Simulation summary

crystal & symmetry & case & method & remark & result \\
\hline
Pd single atom + 21.8° 5/7 tilt GB (B-B bonds) in free-standing h-BN monolayer & - & where it lands from above, in a periodic sheet of 96 atoms & HSE06+rVV10 on r²SCAN+rVV10 geometries & the cell has a second, opposite boundary & absolute HOMO level on the vacuum scale, atom side -5.17 eV; E$_{LUMO}$ vs. vacuum level on the side with the atom -2.34 eV \\
gaseous Ti(NMe2)2(OH)2 & - & name: bis(dimethylamido)dihydroxotitanium & ωB97X-D3(BJ) & - & largest ∠N–Ti–O 111 °; angle subtended at Ti by two O atoms 113 ° \\
reaction Ru(cyclo[CH2CHCHCHCHCH])(cymene)* → Ru(cymene)* + cyclo[CH2CHCHCHCHCH]* on Ru(10-15) & - & cymene: p-cymene & RPBE//rev-vdW-DF2 & - & activation barrier relative to the adsorbed reactant 0.23 eV \\
WSi$_2$ & I4/mmm & C11b structure, under a constant hydrostatic tension of 2 GPa, in tension along [001], other stresses relaxed, stress and strain counted from the hydrostatic state & DFT-r2SCAN & past the first instability in r2SCAN & shortest W–Si bond length at peak stress among bonds present in the unstrained crystal 2.63 Å; d$_{max}$(W–Si) at peak stress over pairs that are neighbors at zero strain 3.14 Å; d$_{min}$(Si–Si) at peak stress (neighbor pairs of the unstrained lattice) 2.82 Å; longest Si–Si bond length at peak stress (bonds as defined in the unstrained crystal) 2.82 Å \\
gas-phase dissociation P(NMe2)3 → P(NMe2)2 + NMe2 & - & - & ωB97M-V//ωB97X-D3(BJ) & not checked against measurements & dissociation energy at 0 K 2.97 eV \\
pristine rhodium (111) substrate & - & intact adsorbed AlMeCl2, coverage 1.01 per nm² & r²SCAN on r²SCAN+rVV10 geometries & - & work function of the adsorbate-covered surface 5.36 eV \\
bare C54-TiSi2(001) & - & reaction Hf(NMe2)4 → C8H23HfN4* + H* (by C-H scission; Hf(NMe2)4 = tetrakis(dimethylamido)hafnium) at a full inhibitor layer of butanal (bound by butanal → C4H7O* + H*; 3.8 per nm²), 1.57 nm² cell, gas at 10 Pa & transition-state theory on optB88-vdW//r²SCAN+rVV10 & not checked against measurements; a product has no bond to the surface, and might desorb; an unconfirmed saddle; the inhibitors move aside, over an unknown barrier; the slab has a lower form; with estimated vibrations & base-10 logarithm of the reverse rate coefficient in s⁻¹ at 250 °C 11.5 \\
monoclinic HfO$_2$ & - & Ni replacing Hf, charge -2, spin 1, about C1 symmetry, nucleus: O with 2 Hf at 1.99 to 2.01 Å and 1 Ni at 2.05 Å, 2.05 Å from the atom with the most spin & r²SCAN on HSE06 geometries & in a test radical the isotropic part was over 25% off the all-electron value & isotropic ¹⁷O hyperfine constant A$_{iso}$ -21.9 MHz; ¹⁷O dipolar hyperfine coupling T (A∥ = a$_{iso}$ + 2T) -6.40 MHz \\
MoF$_6$ + Al(CH$_3$)$_2$Cl → MoClF$_5$ + Al(CH$_3$)$_2$F TS (ligand exchange, gas phase) & - & singlet path, step 1 of 2 & ωB97X-D3(BJ) & - & d(Mo–F) for the bond broken by the reaction 1.93 Å; Mo-F MBO (bond broken on reaction) 0.58; d(Al–Cl) for the bond broken by the reaction 2.16 Å; Al-Cl MBO (bond broken on reaction) 0.95; Mo–Cl distance (bond formed in the reaction) 3.45 Å; Mo-Cl MBO (bond formed on reaction) 0.17 \\
Si(111):H with one H per top Si & - & etch step (*Si)3SiH + H2O(g) + H2O(g) → (*Si)2SiH(OH) + *SiH + H2O(g) (H2O breaking the Si-Si back bond, with a second H2O as the proton's relay), 1.15 nm² cell & r²SCAN+rVV10 & - & zero-point energy correction to the activation barrier, relative to the adsorbed state -0.09 eV; ZPVE correction to the saddle-point energy relative to isolated reactants 0.04 eV; zero-point vibrational energy correction to the coadsorption energy of both reactants before reaction 0.14 eV; difference in zero-point vibrational energy between the separated products and the separated reactants 0.02 eV \\
zinc-blende GeSi & - & Mn replacing Ge, ordered model, neutral, 3 unpaired electrons, 1e20 defects/cm³ & r²SCAN + T-matrix and Boltzmann transport & this method missed its lab check; leaves out scattering by the defect's spin or reorientation; rough, as its electronic state depends on the k-points; the real, disordered material conducts heat much less well & mean phonon relaxation rate due to defect scattering at 0.5 THz 0.36 ns⁻¹; mean phonon relaxation rate due to defect scattering at 1 THz 10 ns⁻¹; mean phonon relaxation rate due to defect scattering at 1.5 THz 240 ns⁻¹; mean phonon relaxation rate due to defect scattering at 2 THz 170 ns⁻¹; mean phonon relaxation rate due to defect scattering at 3 THz 99 ns⁻¹; mean phonon relaxation rate due to defect scattering at 4 THz 77 ns⁻¹ \\
formation of SiH$_3$(OH) and SiF$_3$(OH) from HF and SiF$_2$(OH)(OSiH$_3$) in aqueous solution & - & undissociated molecules at 1 mol/L in pure water, no explicit solvent & DLPNO-CCSD(T)/CBS//B3LYP-D4 plus ωB97M-V/SMD solvation & checked against only a few measurements; the continuum hydrates HF too weakly & change in Gibbs energy on reaction at 25 °C -18.5 kJ mol⁻¹ \\
zinc-blende GaAs & F-43m & Si on Ga's site next to a vacancy of As, net spin 0 μB at charge 0 and 1 μB at charge -1 & DD-r²SCAN & the same atoms are lower as another defect; other motions may carry the capture; such barriers missed their lab check, and real ones can be far lower & ΔE$_b$ for h⁺ capture (Marcus), initial charge state -1 0.26 eV \\
an O vacancy in amorphous Ga-Zn oxide (Ga:Zn = 2:1) & - & 168-atom sample no. 5 & HISS & a learned potential made the glass; not checked against measurements; corrected for the glass's own relaxation & E$_C$ − ε(+2/0) with each charge state at its lowest-energy site 0.43 eV \\
alpha-Ga$_2$O$_3$ & R$\bar{3}$c & F replacing O, charge +1 & DFT-r2SCAN & - & F-Ga bond length (2 nearest Ga atoms) 2.03 Å; F–Ga bond-stretching stiffness for each of the 2 Ga atoms closest to F 2.2 eV/Å²; d(F–Ga) for the 3rd–4th nearest Ga atoms 2.29 Å; k$_{stretch}$(F–Ga) for the 3rd–4th nearest Ga -0.8 eV/Å² \\
isolated neutral Os–Au diatomic system & - & lowest electronic state found, classical scattering by the repulsive part of the potential, Os striking Au at rest, by laboratory energy & scalar-relativistic r²SCAN & not checked against measurements & S$_n$ at 197 eV 545 eV Å²; S$_n$ at 590 eV 1100 eV Å²; S$_n$ at 1966 eV 2220 eV Å²; S$_n$ at 5897 eV 3910 eV Å² \\
α-cristobalite SiO$_2$(101) surface with 4.9 single silanol groups per nm² & - & band of the bend of CH bonded to two C (mixed with the C-C stretch of CH bonded to two C; the 3rd highest in wavenumber of 7 such; one mode per cell) at the reacting site after the step O-H* + SiPh(OMe)3 → O-SiPh(OMe)2* + MeOH, 1.6 nm² cell & rev-vdW-DF2 & such values missed their lab check in r2SCAN+rVV10; the product may have lower forms & harmonic vibrational frequency 1067 cm-1 \\
Si3N4 on Si(001) & - & Si atom (bonded to 4 Si at 2.37 to 2.50 Å; 2.4 Å from the defect's centre; 2.3 Å into the Si from the interface) at a Si vacancy with added 2 H (charge -1; spin moment 1 μB; 4.3 Å into the Si from the interface) in a stack & HSE06 ΔSCF & atoms' shifts narrowly missed their lab check; one small model of the interface; the mean of any spin-split line; the frozen core made Si's shifts 12% too large in test molecules & Si 2p core-level shift (CLS) referenced to the same atom in the defect-free cell -0.34 eV \\
gas-phase reaction cyclo[C(CH3)CH2CH2CH2CH] → cyclo[C(CH3)CH2CH2CHCH] + H & - & - & a collision-limit estimate on CCSD(T)//PBE0-D3(BJ) with Lindemann falloff & not checked against measurements & common logarithm of an upper bound to k in s⁻¹ at 300 °C, N$_2$ bath gas at 100 Pa -15.3 \\
SiClN(CH$_3$)$_2$* → N(CH$_3$)$_2$* + SiCl* on Si-terminated NbSi$_2$(10$\bar{1}$2) & - & - & harmonic transition-state theory on optB88-vdW//rev-vdW-DF2 & the same calculation in rev-vdW-DF2 missed its lab check on barriers & log₁₀ of the forward rate constant k$_f$ (s⁻¹) at 200 °C 9.3; log₁₀ of the forward rate constant k$_f$ (s⁻¹) at 300 °C 10.0; log₁₀ of the forward rate constant k$_f$ (s⁻¹) at 400 °C 10.6; log10 of the backward rate constant in site⁻¹ s⁻¹ at 300 °C and unit coverages 6.9 \\
diamond (C) & - & nitrogen–vacancy centre, charge -1, spin 1, about C3v symmetry, nucleus: C with 4 C at 1.49 to 1.55 Å, 1.49 Å from the atom with the most spin, mean of 3 alike & r²SCAN on HSE06 geometries & - & spin-up minus spin-down electron count in the atom's Voronoi cell -0.009 electrons \\
second transition state in the aqueous cleavage of the Si-O bond of Si(OSi(OH)3)(OH)2-OSi(OH)3 (a cluster model of SiO2) by H3PO4 & - & 3 further explicit waters, etchant at 1 mol/L, associative path; at this point: Si-O breaks and H transfer & B3LYP-D4/C-PCM & - & r(Si–O_leaving) 1.875 Å; imaginary frequency magnitude 415 cm-1 \\
near-interface oxygen vacancy in a-HfO$_2$/a-Al$_2$O$_3$ & - & 1.9 Å into the amorphous Al2O3 from interface 2, at a site bonded to 3 Al + 1 Hf & DFT-HSE06 & one site in one model & total spin magnetic moment (q = +2) 0.00 μB; shortest Al-Hf distance across the vacancy in charge state +2 3.15 Å \\
one excess Ca atom in hydrogenated a-SiCN at 39 at.% H & - & charge 0, mean over cells' lowest sites & DFT-r2SCAN & not checked against measurements; the glass is a bond-switching model & formation energy with μ_Ca = E(bulk Ca) -0.73 eV; solution energy relative to a free calcium atom -2.84 eV \\
clean (111) surface of copper & - & RuO4 adsorbed on a full inhibitor layer of methanesulfonic acid (bound by MeSO3H → CH3SO3* + ½ H2; 5.4 per nm²), 1.48 nm² cell & transition-state theory on optB88-vdW//r²SCAN+rVV10 & not checked against measurements; the adsorbed precursor has a lower state, perhaps behind a barrier; the adsorbed precursor is ionized, so this holds only at about one per cell; the inhibitors move aside, over an unknown barrier; the reference layer relaxed to a lower form; with estimated vibrations & activation energy for molecular desorption from the Arrhenius equation at 250 °C 0.60 eV; 150 °C rate constant for desorption as the intact molecule, as log10(k/s⁻¹) 8.2; 250 °C rate constant for desorption as the intact molecule, as log10(k/s⁻¹) 9.6; 350 °C rate constant for desorption as the intact molecule, as log10(k/s⁻¹) 10.5 \\
surface-bound C$_2$H$_6$ on silicon-terminated CoSi$_2$(111) & - & - & rev-vdW-DF2 & this method missed its lab check on binding energies & ΔG$_{ads}$ (harmonic approximation, 200 °C, 10 Pa) 0.74 eV; ΔG$_{ads}$ (harmonic approximation, 300 °C, 10 Pa) 0.92 eV; ΔG$_{ads}$ (harmonic approximation, 400 °C, 10 Pa) 1.10 eV \\
cubic Laves phase SrPd$_2$ & - & r2SCAN structure & r²SCAN + Boltzmann transport with a constant mean free path & not checked against measurements & Δρ$_⊥$/ρ$_0$ (orbital, averaged over three axes, Bλ = 100 T·nm) 1.3 %; Δρ$_⊥$/ρ$_0$ (orbital, averaged over three axes, Bλ = 1000 T·nm) 61 %; longitudinal Lorentz-force magnetoresistance Δρ/ρ$_0$ (three-axis mean, B × mean free path = 100 T nm) 0.39 %; longitudinal Lorentz-force magnetoresistance Δρ/ρ$_0$ (three-axis mean, B × mean free path = 1000 T nm) 8.0 % \\
β-Si$_3$N$_4$(0001) slab terminated by 6.0 NH$_2$ and 6.0 NH per square nanometer of surface & - & surface N atom (bonded to 2 H and Si, and to In of the adsorbate; donating an H bond to N; level with the adsorbate-free surface's top heavy atom) beside intact adsorbed InMe3, coverage 0.67 per nm² & r²SCAN+rVV10 & - & interatomic distance between bonded N and H atoms 1.02 Å; interatomic distance between bonded N and Si atoms 1.76 Å; r(N_surf–In_ads) 2.37 Å; H···A contact length of the donated hydrogen bond (A = N) 2.05 Å \\
3C-SiC & F-43m & Zr on Si's site, in the growth that favours it most, with chemical potentials relative to the elements of -2.01 eV for Zr and -0.59 eV for Si & r²SCAN with HSE06 band edges & not checked against measurements & formation energy (charge 0, Fermi level at VBM) 3.52 eV; formation energy ΔE$_f$ with the Fermi level at the center of the bandgap 3.52 eV \\
isolated neutral B–Cl diatomic system & - & lowest electronic state found, spin-unrestricted & scalar-relativistic r²SCAN & - & net unpaired electron count at an internuclear distance of 1.3 Å 0.00; net unpaired electron count at an internuclear distance of 1.4 Å 0.00 \\
one K atom on a freestanding ML h-BN membrane with a tetra-vacancy (B site and its three nearest-neighbour sites empty) & - & where it lands, in a periodic sheet of 68 atoms & HSE06+rVV10 on r²SCAN+rVV10 geometries & - & absolute HOMO level on the vacuum scale, atom side -2.22 eV; E$_{LUMO}$ vs. vacuum level on the side with the atom -1.53 eV \\
the gas-phase oxidative addition Rh(MeCp) + NH3 → RhH(MeCp)(NH2) & - & - & ωB97X-D3(BJ) & - & q$_{Hirshfeld}$(Rh) in the first reactant 0.23 e; R_N–H (reacting bond in reactant 2) 1.01 Å; MBO(N–H) for the reacting bond in the second reactant 1.00; nitrogen partial charge in reactant 2 (Hirshfeld scheme) -0.33 e \\